Computed values

Q: What does optB86b-vdW on r2SCAN geometries give for vacancy-mediated Mo diffusion in Ti₂N (space group P4₂/mnm, no. 136) (on Ti's site, paired with a vacancy of Ti) (remark: not checked against measurements; activation energies built on it missed their lab check)?
A: The barrier to long-range 3D migration is 3.11 eV and the highest saddle-point energy for solute jumps, relative to the most stable solute–vacancy pair is 3.11 eV.

Q: What does PBE0-D3(BJ)//ωB97X-D3(BJ) give for the gas-phase formation of SiHCl₂OCH(CH₃)₂ and H₂ from SiH₂Cl₂ and CH₃CH(CH₃)OH by protonolysis (remark: the same calculation in ωB97M-V missed its lab check on activation energies)?
A: The enthalpy of activation at 298 K (singlet pathway, from separated reactants) is 93.8 kJ mol⁻¹.